Simulation summary

According to r2SCAN+rVV10, C13H11ClN2O2 (P-1) has a Bader volume averaged over C sites of 9.6 Å^3, a Bader volume averaged over H sites of 5.4 Å^3, a Bader volume averaged over O sites of 16.9 Å^3, a Bader volume averaged over N sites of 13.7 Å^3 and a Bader volume averaged over Cl sites of 28.3 Å^3.
According to r2SCAN meta-GGA, VNi6Sn (P4/mmm) has a Bader volume averaged over V sites of 9.1 Å^3, a Bader volume averaged over Ni sites of 11.6 Å^3 and a Bader volume averaged over Sn sites of 14.9 Å^3.
At the r2SCAN meta-GGA level, LaInWO6 (P-31c) shows a Bader volume averaged over La sites of 19.5 Å^3, a Bader volume averaged over In sites of 11.6 Å^3, a Bader volume averaged over W sites of 8.6 Å^3 and a Bader volume averaged over O sites of 14.8 Å^3.
According to r2SCAN+U, Ca2MoF8 (C2/m) has a Bader volume averaged over Ca sites of 11.8 Å^3, a Bader volume averaged over Mo sites of 10.4 Å^3 and a Bader volume averaged over F sites of 15.0 Å^3.
At the r2SCAN meta-GGA level, CrRhIr6 (P4/mmm) shows a Bader volume averaged over Cr sites of 8.7 Å^3, a Bader volume averaged over Rh sites of 12.7 Å^3 and a Bader volume averaged over Ir sites of 15.0 Å^3.
According to r2SCAN meta-GGA, HfCoIrZn (F-43m) has a Bader volume averaged over Hf sites of 12.1 Å^3, a Bader volume averaged over Co sites of 13.4 Å^3, a Bader volume averaged over Ir sites of 21.6 Å^3 and a Bader volume averaged over Zn sites of 11.7 Å^3.
At the r2SCAN meta-GGA level, Y3NiIn3Si2 (P-62m) shows a Bader volume averaged over Y sites of 16.3 Å^3, a Bader volume averaged over Ni sites of 17.9 Å^3, a Bader volume averaged over In sites of 23.0 Å^3 and a Bader volume averaged over Si sites of 26.8 Å^3.
At the r2SCAN+rVV10 level, Rb2CoMnS4 (Fddd) shows a Bader volume averaged over Rb sites of 27.5 Å^3, a Bader volume averaged over Co sites of 11.7 Å^3, a Bader volume averaged over Mn sites of 11.3 Å^3 and a Bader volume averaged over S sites of 31.6 Å^3.
At the r2SCAN meta-GGA level, La2RhCu2 (C2/m) shows a Bader volume averaged over La sites of 23.7 Å^3, a Bader volume averaged over Rh sites of 24.1 Å^3 and a Bader volume averaged over Cu sites of 20.9 Å^3.
According to r2SCAN meta-GGA, AlRuIrO6 (P-31c) has a Bader volume averaged over Al sites of 3.1 Å^3, a Bader volume averaged over Ru sites of 10.3 Å^3, a Bader volume averaged over Ir sites of 11.5 Å^3 and a Bader volume averaged over O sites of 10.5 Å^3.
According to r2SCAN+rVV10, Sb16Te3 (R-3m) has a Bader volume averaged over Sb sites of 30.3 Å^3 and a Bader volume averaged over Te sites of 35.5 Å^3.
At the r2SCAN meta-GGA level, Mn4GeAs3 (Pmm2) shows a Bader volume averaged over Mn sites of 11.8 Å^3, a Bader volume averaged over Ge sites of 21.3 Å^3 and a Bader volume averaged over As sites of 22.7 Å^3.